DFT results

N<sub>2</sub>ScZr (R-3m, rhombohedral), (11-20)-oriented surface, 8.0 Å film / r2SCAN / average nearest-neighbor distance ⟨d<sub>NN</sub>⟩ 2.164 angstrom / z<sub>max</sub> − z<sub>min</sub> of the slab's atomic positions 6.196 angstrom / minimum atomic pair distance r<sub>min</sub> 2.119 angstrom
Hf2BN (Cmcm), (100) surface, 8.3 Å film / r2SCAN / average nearest-neighbor distance ⟨d<sub>NN</sub>⟩ 2.075 angstrom / z<sub>max</sub> − z<sub>min</sub> of the slab's atomic positions 6.885 angstrom / minimum atomic pair distance r<sub>min</sub> 1.763 angstrom
AuSnAs, (11-20) film, about 8 Å thick (on the ordered crystal's own axes), with Li for the outermost Au / PBEsol / average nearest-neighbor distance ⟨d<sub>NN</sub>⟩ 2.631 angstrom / geometric thickness (center to center of the outermost atoms) 5.735 angstrom / substituent–host NN distance in the slab 2.563 angstrom
FeO<sub>6</sub>Pb<sub>2</sub>Ta (I4/m, tetragonal), (100)-oriented surface, 5.6 Å film / HSE06 (remark: not the ground state) / average nearest-neighbor distance ⟨d<sub>NN</sub>⟩ 1.954 angstrom / z<sub>max</sub> − z<sub>min</sub> of the slab's atomic positions 4.322 angstrom / minimum atomic pair distance r<sub>min</sub> 1.835 angstrom